Calculated properties

formula, symmetry, case, method, remark, result
zirconium germanate, I-4m2, "(110) biaxial strain, ε = +1.5%", DFT-r2SCAN, -, computed VBM–CBM gap 3.5 eV
ordered SiAs0.5P0.5, -, 2D form, AM05, -, ionization potential (IP) 5.5 eV
In2NAs, P3m1, -, PW91, -, computed VBM–CBM gap 0.0 eV
InGaAlP3, Cm, under uniaxial strain of -0.5% in the [010] direction, PET-MAD-S 1.6 (machine-learned potential), -, elastic strain energy 0.199 meV/atom; uniaxial stress σ (positive in tension) -0.562 GPa
ordered Hf0.5Ti0.5Se2, -, "2D form, +2.25% in-plane biaxial strain", DFT-PBE, -, CBM depth below vacuum 5.3 eV
O3-sodium cobalt oxide, R-3m, under uniaxial strain of +2.4% in the [1-100] direction, DFT-PBEsol, -, mean atomic volume 9 Å³/atom
Mo5B2Si, I4/mcm, at 7.5 GPa, DFT (LDA), -, mean density of states in a window of roughly ±0.4 eV centred on E_F 0.614 states/eV per atom
beta-LiPb, Pm-3m, -, DFT-PBE, without LO-TO splitting, maximum zone-center phonon frequency (no LO-TO splitting) 243 cm⁻¹
Y2HgP2Br2, R3m, -, DFT-PBE, -, mean atomic volume 30 Å³/atom
InB7P5As3, Cm, -, PET-OMAD-S (machine-learned potential), -, θ_D from elastic constants 634.5 K
BaPbTiO4, I4mm, -, MACE-MPA-0 (machine-learned potential), without LO-TO splitting, maximum zone-center phonon frequency (no LO-TO splitting) 510 cm⁻¹
TaVO5, P21/m, -1% biaxial strain in the (100) plane, DFT-PBE, -, elastic strain energy 3.335 meV/atom; average in-plane stress (tensile positive) -3.779 GPa